Simulation summary

formula & symmetry & system & functional & remark & result \\
\hline
the reaction SiCl3* → SiCl2* + Cl* on Mo(111) & - & - & optB88-vdW//rev-vdW-DF2 & the same calculation in rev-vdW-DF2 missed its lab check; further bonds break past the saddle & forward activation barrier from the adsorbed reactant 0.22 eV \\
gaseous GaH2(OH2) & - & name: aquadihydridogallium & PBE0-D3(BJ)//ωB97X-D3(BJ) & not checked against measurements & ionization energy without geometry relaxation 7.11 eV; ionization energy (adiabatic) 5.82 eV; vertical first electron affinity 0.13 eV; adiabatic electron affinity (AEA) with the anion as a loose complex of fragments 1.29 eV; vertical photodetachment energy of the anion (loosely associated fragments) 2.06 eV \\
H2O adsorbed on Mo/N-terminated β-Mo2N(001) & - & - & optB88-vdW//rev-vdW-DF2 & the same calculation in rev-vdW-DF2 missed its lab check on binding energies & harmonic Gibbs free energy of adsorption at 10 Pa and 200 °C 0.26 eV; harmonic Gibbs free energy of adsorption at 10 Pa and 300 °C 0.48 eV; harmonic Gibbs free energy of adsorption at 10 Pa and 400 °C 0.69 eV \\
a-InGaZnO (In:Ga:Zn = 5:1:6) & - & In atom (bonded to 6 O; 3.79 Å from the defect) at an O vacancy holding two H (charge +2; as one H on metal and a hydroxyl; the missing O was bonded to 1 In, 1 Ga and 1 Zn; nearest metals Zn at 1.7 Å, Ga at 2.0 Å, In at 2.8 Å, Zn at 3.3 Å and Zn at 3.3 Å) & LAK on r²SCAN geometries & such values missed their lab check, which had only other elements; a learned potential made the glass & quadrupole coupling constant C_Q of ¹¹⁵In -131 MHz \\
Mg/Zr co-doped rocksalt AlN with 8.33% Mg and 8.33% Zr on the cation sites & - & fully relaxed, single Al₄₀Mg₄Zr₄N₄₈ SQS & HSE06 on r²SCAN+rVV10 geometries & the same calculation in r2SCAN+rVV10 missed its lab check & relative energy with respect to the wurtzite phase 218.1 meV per formula unit \\
diamond cubic silicon & Fd-3m & pair made of H in an interstitial position and O in an interstitial position, charge 0, spin 1/2, about Cs symmetry, nucleus: Si with 4 Si at 2.35 to 2.36 Å, 3.51 Å from the atom with the most spin, mean of 2 alike & hybrid DFT (HSE06) & this charge is never the stable one; probably depends on the cell's size; the isotropic part lacks core polarization & ²⁹Si isotropic hyperfine coupling constant -24.5 MHz; b(²⁹Si) (A∥ = a + 2b) 1.07 MHz \\
amorphous SiO₂ surface bearing 4.1 OH per square nanometer & - & etch step (*O)3SiCl + HF(g) → (*O)2SiClF + *OH (HF breaking the Si-O back bond), at the Si atom initially coordinated to three O at 1.61, 1.63 and 1.64 Å and one Cl at 2.01 Å, breaking the 1.64 Å bond, 1.45 nm² supercell & r²SCAN+rVV10 & one patch of a glass that a learned potential made; one site of one small amorphous model; the surface is metastable, as it has a lower form & d(Si–F) of the new bond in the product 1.59 angstrom; d(O–H) of the new bond in the product 0.96 angstrom \\
gas-phase silylation Si(CH3)3(N(CH3)2) + SiH4 → CH3Si(CH3)2SiH3 + HN(CH3)2 & - & - & CCSD(T)//ωB97X-D3(BJ) & not checked against measurements & enthalpy of reaction at 298 K 66.3 kJ/mol \\